Calculated properties

- OH-terminated amorphous SiO2 (4.1 OH nm⁻²), reaction [C7H5O2]* + Ru(tmm)(CO)3 → [C7H5O2]Ru(tmm)(CO)2* + CO (Ru(tmm)(CO)3 = tricarbonyl(trimethylenemethane)ruthenium) at a full inhibitor layer of benzoic acid (bound by PhCOOH + OH* → C7H5O2* + H2O; 3.4 per nm²), 1.45 nm² cell: rev-vdW-DF2//r2SCAN+rVV10 (remark: not checked against measurements; one patch of a glass that a learned potential made; the slab has a lower form) TS energy relative to separated reactants 1.51 eV, activation energy Ea referenced to the adsorbed state 2.01 eV, ΔE, separated reactants → adsorbed products 1.09 eV, overall reaction energy, separated reactants to separated products 1.22 eV
- TiN (100), bare, reaction MoCl5 → MoCl4* + Cl* at a full inhibitor layer of diethyl disulfide (bound by Et2S2 → 2 C2H5S*; 2.8 per nm²), 1.78 nm² cell, gas at 10 Pa: transition-state theory on optB88-vdW//r2SCAN+rVV10 (remark: not checked against measurements; from a constrained structure, not a true saddle; its electronic state is in doubt; the adsorbed precursor is ionized, so this holds only at about one per cell; the top may be a constrained point on the way into the layer; with estimated vibrations) Arrhenius Ea of the reaction from the adsorbed state at 400 °C 0.67 eV, log10 of the rate constant from the adsorbed state in s⁻¹ at 400 °C 7.1, log10 of the one-way (forward) rate per site in s⁻¹ at 400 °C, with no reverse reaction 3.8
- amorphous Al2O3 with 7.2 F per nm², reaction [C5H15NSi]* + HfCl4 → [C5H15NSi]·HfCl4 at a full inhibitor layer of (dimethylamino)trimethylsilane (bound by SiMe3(NMe2) → SiMe3(NMe2)*; 0.9 per nm²), 1.11 nm² cell, gas at 10 Pa: transition-state theory on optB88-vdW//r2SCAN+rVV10 (remark: not checked against measurements; one patch of a glass that a learned potential made; the slab has a lower form; with estimated vibrations) log10 of the net rate per site in s⁻¹ at 150 °C, ignoring competing reactions -17.3, log10 of the net rate per site in s⁻¹ at 250 °C, ignoring competing reactions -12.1, log10 of the net rate per site in s⁻¹ at 350 °C, ignoring competing reactions -10.2
- (0001)-oriented hexagonal La2O3 with a hydroxyl-terminated surface carrying 10.0 OH sites per nm², reaction O-H* + MoO2Cl2 → O-MoOCl2(OH)*, 1.20 nm² cell, gas at 10 Pa: transition-state theory on rev-vdW-DF2//r2SCAN+rVV10 (remark: this method missed its lab check on sticking probabilities; a higher saddle may lie on the way; includes a surface proton's move; other bonds change too; the saddle may be that of another motion; the slab has a lower form; the surface has many forms, and lower ones may exist; with estimated vibrations) log10 of the rate constant from the adsorbed state in s⁻¹ at 250 °C 4.4
- OH-terminated amorphous HfO2 (6.7 OH nm⁻²), reaction O-H* + HfCp(NMe2)3 → O-Hf(C5H5)(NMe2)2* + HNMe2 (HfCp(NMe2)3 = (cyclopentadienyl)tris(dimethylamido)hafnium) at a full inhibitor layer of 1-hexyne (bound by BuCCH + OH* → C6H9* + H2O; 5.0 per nm²), 1.19 nm² cell, gas at 10 Pa: transition-state theory on ωB97M-V//r2SCAN+rVV10 (remark: not checked against measurements; from a constrained structure, not a true saddle; one patch of a glass that a learned potential made; with estimated vibrations) Arrhenius Ea of the reaction from the adsorbed state at 250 °C 7.64 eV, log10 of the rate constant from the adsorbed state in s⁻¹ at 250 °C -65.5, log10 of the probability of reaction per gas-surface collision at 250 °C -76.5
- Si(100)-(2×1) with H-Si-Si-H surface dimers (one H per dimer atom), H2O adsorbed on a full inhibitor layer of butylphosphonic acid (bound by BuPO3H2 + H* → PC4H10O3* + H2; 5.1 per nm²), 1.18 nm² cell: r2SCAN+rVV10 adsorption-induced change in cell dipole moment, positive with the positive end outward 0.14 e Å, zero-point energy correction to the adsorption energy 0.08 eV, ΔS_ads (harmonic, 250 °C, 1 bar) -148 J/(mol K)
- hydroxylated rutile SnO2(110), with 4.7 terminal OH and 4.7 bridging OH per nm², reaction O-H* + MoF6 → O-MoF5* + HF, 1.29 nm² cell, gas at 10 Pa: transition-state theory on HSE06-D3(BJ)//r2SCAN+rVV10 (remark: not checked against measurements; other bonds change too; sensitive to the slab's thickness) Ea,des of the gaseous product at 250 °C (Arrhenius) 0.59 eV, log10 of the rate coefficient for desorption of the gaseous product in s⁻¹ at 250 °C 9.6
- a-WO3 surface (4.1 OH nm⁻²) representing the native oxide of tungsten, tricarbonyl(cycloheptatriene)molybdenum adsorbed, 1.46 nm² cell: transition-state theory on optB88-vdW//r2SCAN+rVV10 (remark: not checked against measurements; one patch of a glass that a learned potential made) Arrhenius activation energy for molecular desorption (250 °C) 0.93 eV, log10 of the rate constant for non-dissociative desorption in s⁻¹ at 150 °C 7.1, log10 of the rate constant for non-dissociative desorption in s⁻¹ at 250 °C 9.2, log10 of the rate constant for non-dissociative desorption in s⁻¹ at 350 °C 10.6, log10 of the rate constant for non-dissociative desorption in s⁻¹ at 450 °C 11.7
- bare TaN(100) (cubic, distorted), reaction SiMe3(NMe2) → SiMe3* + NMe2* (SiMe3(NMe2) = (dimethylamino)trimethylsilane), 1.54 nm² cell, gas at 10 Pa: transition-state theory on r2SCAN+rVV10 (remark: this method missed its lab check on sticking probabilities; a structure isn't fully relaxed; the ideal slab's distortion is peculiar to this cell; the saddle may be that of another motion) log10(A / s⁻¹) for the reaction from the adsorbed state at 250 °C 12.1, log10 of the rate constant from the adsorbed state in s⁻¹ at 250 °C 8.5
- clean (110) surface of tungsten, reaction [C4H9S]* + Hf(OiPr)4 → OiPr* + [C4H9S]Hf(OiPr)3 (Hf(OiPr)4 = tetraisopropoxohafnium) at a full inhibitor layer of butanethiol (bound by BuSH → C4H9S* + ½ H2; 6.1 per nm²), 1.48 nm² cell: r2SCAN+rVV10 (remark: not checked against measurements; a surface atom is drawn up, over an unknown barrier; an inhibitor lifts off the surface, over an unknown barrier; from a constrained structure, not a true saddle) TS energy relative to separated reactants 9.04 eV, activation energy Ea referenced to the adsorbed state 9.76 eV
- amorphous TiO2 with 4.1 OH/nm², functionalized by O-H* + MoO2Br2 → O-MoO2Br* + HBr, reaction MoO2Br* + H2 → MoHOBr(OH)*, 1.46 nm² cell, gas at 10 Pa: transition-state theory on r2SCAN+rVV10 (remark: not checked against measurements; one patch of a glass that a learned potential made; the precursor's own reaction is doubtful; with estimated vibrations) log10(A / s⁻¹) for the reaction from the adsorbed state at 250 °C 9.5, log10 of the rate constant from the adsorbed state in s⁻¹ at 250 °C -4.6
- clean (111) surface of copper, reaction Ru(tmm)(CO)3 → Ru(CO)3* + tmm* (Ru(tmm)(CO)3 = tricarbonyl(trimethylenemethane)ruthenium) at a full inhibitor layer of octylphosphonic acid (bound by OctPO3H2 → PC8H18O3* + ½ H2; 5.4 per nm²), 1.48 nm² cell: optB88-vdW//r2SCAN+rVV10 (remark: not checked against measurements; a structure isn't fully relaxed; a surface atom is drawn up, over an unknown barrier; from a constrained structure, not a true saddle; its electronic state is in doubt; the inhibitors move aside, over an unknown barrier) TS energy relative to separated reactants 3.98 eV, activation energy Ea referenced to the adsorbed state 4.42 eV, transition-state energy difference between the inhibited and uninhibited surfaces (inhibited − uninhibited, each at its best site) 4.08 eV